compound  case  functional  remark  result
wurtzite ZnS with Cd on 33.3% of the cation sites  stress-free, one quasi-random Zn32Cd16S48 cell, uniform polarization reversal through the layered hexagonal structure  DFT-r2SCAN  not checked against measurements  ferroelectric switching barrier 291.9 meV per formula unit; E_reversed − E_initial (dopants fixed in place) 0.1 meV per formula unit; switched charge density along c divided by two (Ps) 59.6 μC cm⁻²
Zn and Ge co-doped wurtzite GaN (8.33% and 8.33% of cation sites, respectively)  cell relaxed to zero stress, single Ga40Zn4Ge4N48 SQS, lowest-energy polarization inversion path found with no imposed uniformity, 48 f.u.  DFT (LDA)  not checked against measurements  ferroelectric switching barrier 114.4 meV per formula unit
orthorhombic Pca2₁ Hf0.5Zr0.5O2  (011) film under +2% biaxial strain, one quasirandom Hf16Zr16O64 supercell, lowest of the unconstrained polarization-reversal paths found, 32 f.u. reversed  DFT (LDA)  not checked against measurements  ferroelectric switching barrier 21.9 meV per formula unit
Ca and Zr co-doped wurtzite AlN (16.7% and 16.7% of cation sites, respectively)  (0001) film under +1% biaxial strain, one quasirandom Al32Ca8Zr8N48 supercell, lowest of the unconstrained polarization-reversal paths found, 48 f.u. reversed  HSE06 on r2SCAN+rVV10 geometries  not checked against measurements  ferroelectric switching barrier 40.1 meV per formula unit
orthorhombic Pca2₁ ZrO2  coherent (nucleation-free) switching with polar-spacer role reversal, (011) film, +1% biaxial strain  HSE06 on r2SCAN+rVV10 geometries  not checked against measurements  ferroelectric switching barrier 43.6 meV per formula unit
Zn and Zr co-doped wurtzite GaN (16.7% and 16.7% of cation sites, respectively)  (0001) film under +2% biaxial strain, one quasirandom Ga32Zn8Zr8N48 supercell, lowest of the unconstrained polarization-reversal paths found, 48 f.u. reversed  DFT (LDA)  not checked against measurements  ferroelectric switching barrier 80.4 meV per formula unit
Pca2₁ Hf0.5Zr0.5O2 with 6.25% Lu on cation sites, compensated by vacancies on 1.56% of O sites  (001) film under +2% biaxial strain, one quasirandom Hf15Zr15Lu2O63 supercell, lowest of the unconstrained polarization-reversal paths found, 32 f.u. reversed  DFT-r2SCAN  not checked against measurements; the path passes a structure below both polar states  ferroelectric switching barrier 6.9 meV per formula unit
Pca2₁ HfO2 with 6.25% La on cation sites, compensated by vacancies on 1.56% of O sites  film orientation (111), biaxial strain -3%, one Hf30La2O63 SQS, switching path: uniform, via Pbcm, oxygen through the cation planes  DFT-r2SCAN  not checked against measurements  ferroelectric switching barrier 145.5 meV per formula unit; E_reversed − E_initial (dopants fixed in place) 18.1 meV per formula unit; switched charge density along c divided by two (Ps) 65.8 μC cm⁻²
polar o-Hf0.5Zr0.5O2 co-doped on the cation sublattice with Mg (6.25%) and W (6.25%)  no applied stress, Hf14Zr14Mg2W2O64 quasirandom supercell (one configuration), homogeneous reversal via polar-spacer layer interchange  DFT-r2SCAN  not checked against measurements; another path to the same state is lower  ferroelectric switching barrier 44.5 meV per formula unit
Pca2₁ ZrO2 with 6.25% Lu on cation sites, compensated by vacancies on 1.56% of O sites  (111) film under -2% biaxial strain, one quasirandom Zr30Lu2O63 supercell, lowest of the unconstrained polarization-reversal paths found, 32 f.u. reversed  HSE06 on r2SCAN+rVV10 geometries  not checked against measurements; its saddle is one of uniform reversal  ferroelectric switching barrier 19.8 meV per formula unit
Pca2₁ HfO2 with 6.25% Sc on cation sites, compensated by vacancies on 1.56% of O sites  (001) film with εxx = εyy = +2% in the film plane, one Hf30Sc2O63 SQS supercell, homogeneous reversal, former spacer layers carrying the polarization afterwards and former polar layers acting as spacers  DFT-PBEsol  not checked against measurements  ferroelectric switching barrier 16.5 meV per formula unit; E_reversed − E_initial (dopants fixed in place) 7.0 meV per formula unit; switched charge density along c divided by two (Ps) 43.6 μC cm⁻²
Pca2₁ HfO2 with 6.25% In on cation sites, compensated by vacancies on 1.56% of O sites  (001) film under -2% biaxial strain, one quasirandom Hf30In2O63 supercell, lowest of the unconstrained polarization-reversal paths found, 32 f.u. reversed  DFT-PBEsol  not checked against measurements  ferroelectric switching barrier 35.9 meV per formula unit
Pca2₁ Hf0.5Zr0.5O2 with 3.12% Ba on cation sites, compensated by vacancies on 1.56% of O sites  film orientation (111), biaxial strain -3%, one Zr16Hf15BaO63 SQS, switching path: uniform, via Pbcm, oxygen through the cation planes  DFT (LDA)  not checked against measurements  ferroelectric switching barrier 108.0 meV per formula unit; E_reversed − E_initial (dopants fixed in place) -9.2 meV per formula unit; switched charge density along c divided by two (Ps) 60.5 μC cm⁻²
Mg and Si co-doped wurtzite AlN (8.33% and 8.33% of cation sites, respectively)  (0001) film under +1% biaxial strain, one quasirandom Al40Mg4Si4N48 supercell, lowest of the unconstrained polarization-reversal paths found, 48 f.u. reversed  r2SCAN+rVV10  not checked against measurements  ferroelectric switching barrier 83.3 meV per formula unit
polar orthorhombic (Pca21) HfO2 with Ca on 6.25% of the cation sites and compensating vacancies on 3.12% of the O sites  (111) film at -2% biaxial strain, one quasi-random Hf30Ca2O62 cell, lowest unconstrained path found for polarization reversal in 32 formula units  r2SCAN+rVV10  not checked against measurements  ferroelectric switching barrier 26.2 meV per formula unit
polar orthorhombic (Pca21) Hf0.5Zr0.5O2 with Er on 6.25% of the cation sites and compensating vacancies on 1.56% of the O sites  (001) film at -2% biaxial strain, one quasi-random Hf15Zr15Er2O63 cell, uniform polarization reversal with oxygen crossing the cation planes, through Pbcm  r2SCAN+rVV10  not checked against measurements  ferroelectric switching barrier 133.4 meV per formula unit; E_reversed − E_initial (dopants fixed in place) 2.6 meV per formula unit; switched charge density along c divided by two (Ps) 65.7 μC cm⁻²